{"formula": "orthorhombic NbMo", "sg": "Cmmm", "case": "(001) in-plane biaxial strain of -1%", "xc": "LDA", "length of lattice vector a [Å]": 3.144, "b lattice parameter [Å]": 4.468, "unit cell dimension c [Å]": 4.508, "crystal density [g/cc]": 9.903, "mean nearest-neighbour distance [Å]": 2.732, "minimum distance from Nb to its nearest neighbors [Å]": 2.732}
{"formula": "hexagonal Ti2Ga", "sg": "P63/mmc", "observed": "a = 4.51, c = 5.5 Å (Ni2In type, approximate composition, X-ray diffraction)", "xc": "PBE", "length of lattice vector a [Å]": 4.527, "unit cell dimension c [Å]": 5.470, "crystal density [g/cc]": 5.661, "mean nearest-neighbour distance [Å]": 2.654}
{"formula": "monoclinic CdZnW2O8", "sg": "P2", "case": "(001) in-plane biaxial strain of -3%", "xc": "PBEsol", "length of lattice vector a [Å]": 4.693, "b lattice parameter [Å]": 5.668, "unit cell dimension c [Å]": 5.141, "crystal density [g/cc]": 8.182, "mean nearest-neighbour distance [Å]": 1.890, "minimum distance from O to its nearest neighbors [Å]": 1.794}
{"formula": "Ni3Al4", "sg": "C2/m", "case": "+2% uniaxial strain along [010]", "xc": "PBEsol", "length of lattice vector a [Å]": 11.33, "b lattice parameter [Å]": 3.918, "unit cell dimension c [Å]": 4.694, "crystal density [g/cc]": 4.763, "mean nearest-neighbour distance [Å]": 2.394, "minimum distance from Ni to its nearest neighbors [Å]": 2.381}